First-principles data

crystal, space group, case, functional, ΔH_sol(Re) [eV], E_sol(Re) at the solubility limit [eV], relaxation volume of the Re solute [Å3]
C49 hafnium disilicide, #63, isolated Re solute atom, r2SCAN meta-GGA, 1.24, 2.40, -6.1